Calculated properties

amorphous gallium-zinc oxide (1:2 Ga:Zn), nearest metal to an H on metal at an O vacancy holding two H (charge 0) / HSE06 on r²SCAN geometries (remark: such values missed their lab check; a learned potential made the glass; some sites include a lasting rearrangement of the glass) / largest absolute ⁷¹Ga NQCC (C_Q) across 7 sites where that atom is Ga 21.0 MHz / 1σ scatter in the magnitude of C_Q(⁷¹Ga) over 7 sites occupied by Ga 3.8 MHz
amorphous In-Ga-Zn oxide (In:Ga:Zn = 1:3:6), nearest metal to an H on metal at an O vacancy holding two H (charge 0) / HSE06 on r²SCAN geometries (remark: such values missed their lab check; a learned potential made the glass; some sites include a lasting rearrangement of the glass) / site-averaged magnitude of the ⁷¹Ga NMR quadrupolar coupling C_Q (7 such Ga sites) 19.4 MHz / lowest gallium-71 quadrupolar coupling magnitude C_Q across 7 sites where the atom is gallium 8.6 MHz / largest absolute ⁷¹Ga NQCC (C_Q) across 7 sites where that atom is Ga 31.5 MHz / 1σ scatter in the magnitude of C_Q(⁷¹Ga) over 7 sites occupied by Ga 8.2 MHz
amorphous multicomponent oxide with In, Ga and Zn cations in a mole ratio of 3:1:2, nearest metal to an H on metal at interstitial H (charge -1) / HSE06 on r²SCAN geometries (remark: such values missed their lab check; a learned potential made the glass; some sites aren't minima in HSE06; some sites include a lasting rearrangement of the glass; most sites probably have a lower form) / site-averaged magnitude of the ⁷¹Ga NMR quadrupolar coupling C_Q (5 such Ga sites) 18.2 MHz / lowest gallium-71 quadrupolar coupling magnitude C_Q across 5 sites where the atom is gallium 8.0 MHz / largest absolute ⁷¹Ga NQCC (C_Q) across 5 sites where that atom is Ga 28.7 MHz / 1σ scatter in the magnitude of C_Q(⁷¹Ga) over 5 sites occupied by Ga 8.0 MHz
amorphous indium-gallium oxide (1:2 In:Ga), metal atom (of those within 4 Å) whose 1s level changes most at an O vacancy (charge +2) / r2SCAN (remark: such values missed their lab check; a learned potential made the glass; some sites include a lasting rearrangement of the glass) / site-averaged magnitude of the ⁷¹Ga NMR quadrupolar coupling C_Q (21 such Ga sites) 28.5 MHz / lowest gallium-71 quadrupolar coupling magnitude C_Q across 21 sites where the atom is gallium 10.9 MHz / largest absolute ⁷¹Ga NQCC (C_Q) across 21 sites where that atom is Ga 64.5 MHz / 1σ scatter in the magnitude of C_Q(⁷¹Ga) over 21 sites occupied by Ga 15.8 MHz / mean absolute value of the quadrupole coupling C_Q of ⁷¹Ga at the 3 sites bonded to 3 O atoms 62.5 MHz / mean absolute value of the quadrupole coupling C_Q of ⁷¹Ga at the 16 sites bonded to 4 O atoms 23.7 MHz
amorphous multicomponent oxide with In, Ga and Zn cations in a mole ratio of 3:2:1, nearest metal to an H on metal at an O vacancy holding two H (charge +2) / r2SCAN (remark: such values missed their lab check; a learned potential made the glass) / site-averaged magnitude of the ⁷¹Ga NMR quadrupolar coupling C_Q (4 such Ga sites) 22.0 MHz / lowest gallium-71 quadrupolar coupling magnitude C_Q across 4 sites where the atom is gallium 16.5 MHz / largest absolute ⁷¹Ga NQCC (C_Q) across 4 sites where that atom is Ga 33.5 MHz / 1σ scatter in the magnitude of C_Q(⁷¹Ga) over 4 sites occupied by Ga 7.8 MHz
amorphous gallium-zinc oxide (1:5 Ga:Zn), metal with a share of the trapped electrons at interstitial H (charge -1; with two electrons trapped on metals) / LAK on r²SCAN geometries (remark: such values missed their lab check; a learned potential made the glass; some sites may ionize in a larger cell; most sites include a lasting rearrangement of the glass; most sites are probably less stable than at charge +1) / site-averaged magnitude of the ⁷¹Ga NMR quadrupolar coupling C_Q (11 such Ga sites) 23.3 MHz / lowest gallium-71 quadrupolar coupling magnitude C_Q across 11 sites where the atom is gallium 8.6 MHz / largest absolute ⁷¹Ga NQCC (C_Q) across 11 sites where that atom is Ga 30.0 MHz / 1σ scatter in the magnitude of C_Q(⁷¹Ga) over 11 sites occupied by Ga 5.8 MHz
amorphous InGaZnO₄ cooled from the melt at 3 K/ps, metal with a share of the trapped electrons at an O vacancy (charge 0) / r2SCAN (remark: such values missed their lab check; a learned potential made the glass) / site-averaged magnitude of the ⁷¹Ga NMR quadrupolar coupling C_Q (20 such Ga sites) 21.1 MHz / lowest gallium-71 quadrupolar coupling magnitude C_Q across 20 sites where the atom is gallium 8.7 MHz / largest absolute ⁷¹Ga NQCC (C_Q) across 20 sites where that atom is Ga 48.5 MHz / 1σ scatter in the magnitude of C_Q(⁷¹Ga) over 20 sites occupied by Ga 9.0 MHz
amorphous indium-gallium oxide (1:1 In:Ga), nearest metal to an H on metal at an O vacancy holding two H (charge 0) / HSE06 on r²SCAN geometries (remark: such values missed their lab check; a learned potential made the glass; some sites include a lasting rearrangement of the glass) / site-averaged magnitude of the ⁷¹Ga NMR quadrupolar coupling C_Q (9 such Ga sites) 20.2 MHz / lowest gallium-71 quadrupolar coupling magnitude C_Q across 9 sites where the atom is gallium 12.7 MHz / largest absolute ⁷¹Ga NQCC (C_Q) across 9 sites where that atom is Ga 31.9 MHz / 1σ scatter in the magnitude of C_Q(⁷¹Ga) over 9 sites occupied by Ga 5.6 MHz / mean magnitude of the ⁷¹Ga quadrupole coupling constant C_Q over the 6 sites bonded to 3 O and 1 H 19.3 MHz / mean magnitude of the ⁷¹Ga quadrupole coupling constant C_Q over the 3 sites bonded to 4 O and 1 H 22.0 MHz